Task: estimate the SevenNet-0 (machine-learned potential) result for SrY₂F₈ (space group No. 5) (remark: without LO-TO splitting).
Answer: highest phonon wavenumber at q = 0 (without LO–TO splitting) 448 1/cm

Task: estimate the HSE06 result for a (010)-oriented wurtzite-stannite Ag₂ZnGeS₄ surface (13.9 Å film).
Answer: surface formation energy 0.18 J/m²

Q: What does PET-OMat-S (machine-learned potential) give for a (112̄0)-oriented Cu₃Sn surface (space group No. 194) (13.7 Å film)?
A: The surface formation energy is 0.97 J/m².

Q: What does r2SCAN give for the point defect Hg_Te[0] (site 2 of 4) in Cd₂Hg₅Te₇ (space group No. 119) (28-atom cell)?
A: The average nearest-neighbor outward relaxation at the defect site is 0.029 Å and the maximum atomic displacement in the host lattice is 0.190 Å.

Task: estimate the PBEsol result for the point defect Al_Sn (6-fold site) in PdNiAu₂Sn₄ (space group No. 10) (1 in 16).
Answer: substitution energy -0.13 eV

Task: estimate the HSE06 result for the point defect Nb_Hf in HfRhCuZn (space group No. 216) (1 in 8).
Answer: substitution energy 0.96 eV

Q: What does HSE06 give for the point defect Ge_Mg in magnesium telluride (space group No. 216) (1 in 27)?
A: The a-axis lattice constant is 6.474 Å, the doped-site bond distance d_avg, averaged over the 4 nearest neighbours is 2.897 Å and the volume change per atom is 0.493 %.

Q: What does PET-MAD-S 1.6 (machine-learned potential) give for a (001)-oriented Ba₈AuIn₂ surface (space group No. 12) (7.6 Å film)?
A: The surface formation energy is 0.46 J/m².

Task: estimate the HSE06 result for a (100)-oriented V₅Cr₄ surface (space group No. 139) (8.7 Å film).
Answer: near-Fermi-level density of states (DOS, window half-width ≈ 0.2 eV) 0.678 states/eV per atom

Task: estimate the MACE-MPA-0 (machine-learned potential) result for CdGeTeO6 (space group P312).
Answer: elastic stiffness c44 35.47 GPa, Poisson's ratio (Hill) 0.309, speed of sound (longitudinal, polycrystalline) 5.519 km/s, v_t (polycrystal) 2.904 km/s and θ_D from elastic constants 416.4 K

Task: estimate the r2SCAN+rVV10 result for a (110)-oriented Nb₅Cr₄Fe surface (space group No. 123) (4.3 Å film).
Answer: near-Fermi-level density of states (DOS, window half-width ≈ 0.2 eV) 0.823 states/eV per atom, near-E_F spin polarization -16.55 % and highest spin magnetic moment among all atomic sites 2.565 μB

Task: estimate the PET-OMat-S (machine-learned potential) result for ordered Mg₂RhSn₀.₅Ge₀.₅ (space group No. 187).
Answer: B_0 86 GPa

Q: What does HSE06 give for the point defect In_Ta in wolframite-type scandium orthotantalate (space group No. 13) (1 in 8)?
A: The calculated largest energy gap near the Fermi level is 3.573 eV, the calculated gap between the highest occupied and lowest unoccupied levels is 1.990 eV, the total spin magnetic moment of the cell is 2 μB and the highest spin magnetic moment among all atomic sites is 0.827 μB.

Task: estimate the r2SCAN+D3(BJ) result for a freestanding sheet of In₂SSe₂ (space group No. 12) (1 layer).
Answer: hole eff. mass (directional harmonic avg.) 0.368 m_0

Task: estimate the LDA result for Ta substituting for Ti (3-fold site) in WTiC2 (space group P31m) (1 in 9) (remark: doubtful: it includes the strain energy of another functional's geometry).
Answer: substitution energy 0.01 eV

Task: estimate the HSE06 result for a (001)-oriented slab of Nb₂Co₇ (about 12 Å thick, with Ni for the outermost Co).
Answer: calculated E_g 0.00 eV

Task: estimate the HSE06 result for the point defect V_Fe[0] in Mn₃FeSi₄ (space group No. 146) (32-atom cell, from the pure elements) (remark: doubtful: it includes the strain energy of another functional's geometry).
Answer: energy of formation 1.33 eV

Task: estimate the HSEsol result for the point defect Oᵢ[0] in Au₅Cu (space group No. 189) (36-atom cell) (remark: doubtful).
Answer: near-Fermi-level density of states (DOS, window half-width ≈ 0.4 eV) 0.277 states/eV per atom

Task: estimate the r2SCAN result for the point defect Ra_K in cubic potassium metatantalate (1 in 8).
Answer: a-axis lattice constant 4.010 Å, doped-site bond distance d_avg, averaged over the 12 nearest neighbours 2.840 Å and volume change per atom 1.527 %

Task: estimate the PBEsol result for Lu substituting for Nb (next to 5 Au and 9 Nb) in Nb3Au2 (space group I4/mmm) (1 in 15).
Answer: substitution energy -0.18 eV

Task: estimate the PBEsol result for a (110)-oriented CrMn₂Si surface (space group No. 225) (9.8 Å film) (remark: doubtful).
Answer: work function φ 4.92 eV

Q: What does PET-OMat-S (machine-learned potential) give for Ba₂Au₅Sb₂As (space group No. 115)?
A: The elastic stiffness c44 is 7.08 GPa, the max. Γ phonon freq. (computed cell) is 142.1 1/cm, the Poisson's ratio (Hill) is 0.412, the speed of sound (longitudinal, polycrystalline) is 2.715 km/s, the v_t (polycrystal) is 1.052 km/s and the θ_D from elastic constants is 118.5 K.

Q: What does HSE06 give for a (110)-oriented LaScPd₂ surface (space group No. 123) (4.8 Å film)?
A: The work function φ is 2.82 eV.

Q: What does PBEsol give for the point defect Sn_Mg in chalcopyrite magnesium silicon diphosphide (1 in 10)?
A: The substitution energy is 2.39 eV.